Calculated properties

compound	theory	remark	result
Ta (110)/Ag2SiO3 (010) stack	r2SCAN+rVV10	this method failed a lab check: work of separation	work of separation 3.63 J/m2
SrAg5 (10-10)/CuCrO2 (1-102) stack	r2SCAN+rVV10	this method failed a lab check: work of separation	work of separation 1.57 J/m2
BeSe (111)A/Tl2O (0001) stack	r2SCAN+rVV10	-	work of separation 0.44 J/m2; shortest interfacial contact distance 2.92 angstrom; potential step due to the interface dipole 0.59 eV
MoP (0001)/Y3Ge5 (010) stack	r2SCAN+rVV10	-	work of separation 3.41 J/m2; shortest interfacial contact distance 2.53 angstrom; Φ(MoP) − Φ(Y3Ge5) 0.21 eV
HfMo2 (100)/ZnAs (100) stack	r2SCAN+rVV10	this method failed a lab check: work of separation	work of separation 3.69 J/m2
SrO2 (001)/Cd2GeAs4 (001) stack	r2SCAN+rVV10	-	work of separation 0.70 J/m2; shortest interfacial contact distance 1.72 angstrom; potential step due to the interface dipole -0.56 eV
Cmcm BaZnOS(010) on R-3c AlF3(11-20)	r2SCAN+rVV10	-	work of separation 0.69 J/m2; shortest interfacial contact distance 2.48 angstrom; potential step due to the interface dipole -1.23 eV
Tb (10-10)/TiNiSn (100) stack	r2SCAN+rVV10	this method failed a lab check: work of separation	work of separation 2.98 J/m2